Cd2InAsS2 (space group Imm2), (100) surface by r2SCAN -> surface energy γ 0.51 J/m2
LiSbO2 (space group P21/c) by DD-RSH-CAM with spin-orbit coupling -> calculated band gap Eg 4.67 eV